DFT results

Compound & Case & Method & Remark & Isotropic hyperfine interaction constant of the ¹⁷O nucleus [MHz] & Smallest-magnitude principal value of the ¹⁷O hyperfine tensor [MHz] & ¹⁷O hyperfine coupling Ayy (intermediate-magnitude principal value) [MHz] & ¹⁷O hyperfine coupling Azz (largest-magnitude principal value) [MHz] \\
\hline
a-InGaZnO4 (cooling rate 3 K/ps) & O atom (neighbours Zn at 1.99 Å (which has 5 O), Zn at 2.03 Å (5 O), Zn at 2.06 Å (4 O), In at 2.19 Å (4 O); 3.07 Å from the defect) at an O vacancy holding one H (charge 0; as H on metal; the missing O was bonded to 1 In, 1 Ga and 1 Zn; nearest metals Ga at 2.0 Å, In at 2.0 Å, Zn at 2.1 Å, Zn at 2.8 Å and Ga at 3.0 Å) & r2SCAN & not checked against measurements; a learned potential made the glass; it may ionize in a larger cell; this form is never the stable one in HSE06 & -68.3 & -58.3 & -59.2 & -87.5 \\